formula	case	functional	remark	result
gas-phase DEA reaction WCl5(NH2) + e⁻ → WCl4(NH2)⁻ + Cl	-	B2GP-PLYP-D3(BJ)//ωB97X-D3(BJ)	not checked against measurements	reaction threshold energy from thermochemistry at 0 K -0.73 eV
aqueous cleavage of the Si-O bond of Si(OH)-O at a bridgehead of the cage Si(OSiH2O)3SiH (a cluster model of SiO2) by F⁻	1 M etchant, 3 more waters treated explicitly, associative channel	r2SCAN-D4/SMD//B3LYP-D4	this method missed its lab check	free energy of the pre-reaction complex with respect to the isolated reactants at 25 °C 13.5 kJ/mol; G_rel of the 1st TS (forming Si–F bond, 25 °C, zero at separated reactants) 45.0 kJ/mol; free energy ΔG of the reaction intermediate referenced to infinitely separated reactants (adduct, 25 °C) 20.0 kJ/mol; Gibbs energy at 25 °C of the second transition state, where the silicon–oxygen bond breaks, referenced to infinitely separated reactants 47.4 kJ/mol; product-complex free energy at 25 °C, referenced to the free reactants 11.2 kJ/mol